Simulation summary

* AlLa2Ge2 (space group C2/c, #15): r²SCAN density 6.08 g/cm³, energy above competing phases 58 meV/atom, cohesive energy 4.64 eV/atom, states at Fermi level 0.49 per eV per atom
* Ti2Ca3O7 (space group Cmc21, #36), gap: HSE06: the Bethe-Salpeter equation (on r2SCAN's bands) binding energy of the lowest singlet exciton by the Bethe-Salpeter equation 0.527 eV, height of the first bright exciton above the lowest singlet 104 meV, separation of the lowest singlet from the first that isn't dark 47 meV, total oscillator strength of the first bright exciton 0.21 per nm³, best-polarised oscillator strength of the first bright exciton 0.6 per nm³, height of the lowest singlet exciton above the lowest triplet 17.0 meV
* Ba7Sr8MnO16 (space group C2/m): r2SCAN0 volume 18 Å³ per atom
* Zn4Cr3SbP8O28 (space group P1, #1): r2SCAN+U Debye mean of the sound speeds 3.21 km/s, highest sound speed in any direction 8.20 km/s, lowest sound speed in any direction 1.68 km/s, acoustic impedance of a polycrystal 22.8 MRayl, least lattice thermal conductivity at 300 K by Cahill's model 1.11 W/(m K)